| formula | symmetry | system | method | energy relative to the P63mc order [meV/atom] |
|---|---|---|---|---|
| Al2GaSb3 | P3m1, #156 | P3m1 order with 17% unlike pairs | r2SCAN+D4 | -1.009 |